Calculated properties

r2SCAN+rVV10 gives ZrInAl(001) (I4_1/amd, tetragonal) a surface energy of 1.25 J/m².
r2SCAN+rVV10 predicts that the (10-1) surface of V2O3(OH)2 (C2/m) has a surface energy of 0.49 J/m².
r2SCAN predicts that K4Hf5O12(10-12) (P-3m1, trigonal) has a surface energy of 1.08 J/m².
r2SCAN predicts that the (111) surface of Sc2Pt4Al3 (Cmce) has a surface energy of 1.70 J/m².